Computed values

NiAs-type MnSe (P63/mmc), +1% uniaxial strain along [1-100]
functional: DFT (PBEsol)
largest spin moment on one atom: 3.926 μB

TiLaO3 (P3m1)
functional: revPBE
net moment: 0.20 μB per atom
experiment: TiLaO3 (phase not stated): saturation moment per atom 0.0014 μB (4.2 K, weak ferromagnet)

PtAu (P4/mmm)
functional: DFT (PBE)
density of states within about 0.2 eV of the Fermi level: 0.817 states/eV per atom
mean Fermi velocity: 4.798 10⁵ m/s

zinc blende SiC
functional: DFT (PBEsol)
mean electron mass: 0.29 electron masses
experiment: electron mass 0.31 m_e (zincblende)